scalar-relativistic CCSD(T) run on neutral Na atom interacting with a neutral Os atom in vacuum, lowest electronic state found, classical scattering, repulsive part of the potential, vs. center-of-mass energy (remark: not checked against measurements) finished: momentum transfer cross-section σmt at a collision energy of 100 eV = 3.66 Å², momentum transfer cross-section σmt at a collision energy of 300 eV = 2.18 Å², momentum transfer cross-section σmt at a collision energy of 1000 eV = 1.12 Å²
scalar-relativistic r2SCAN run on neutral As atom interacting with a neutral Ta atom in vacuum, lowest electronic state found, classical scattering, repulsive part of the potential, vs. center-of-mass energy (remark: not checked against measurements) finished: momentum transfer cross-section σmt at a collision energy of 100 eV = 4.67 Å², momentum transfer cross-section σmt at a collision energy of 300 eV = 2.99 Å², momentum transfer cross-section σmt at a collision energy of 1000 eV = 1.68 Å², momentum transfer cross-section σmt at a collision energy of 3000 eV = 0.947 Å²